{"compound": "vacant O site near the junction of SiO2 with the (111) surface of Si", "system": "distance to interface 1 = 2.4 Å, in a-SiO2, Si coordination number 2", "method": "DFT-r2SCAN", "remark": "one site in one model; one charge is only metastable; its rebonding leaves an atom further out short of a bond; the same calculation in HSE06 missed its lab check", "thermodynamic charge-state transition energy (+2/0) from the top of the silicon valence band [eV]": -0.57}